Calculated properties

crystal, space group, case, method, ionization energy [eV]
PdAu2F8(11-1) slab, P21/c, "terminated by half a layer of F over F (out of AuF), Au (out of AuF), half a layer of F and F, from the bulk band edges", HSE06, 9.82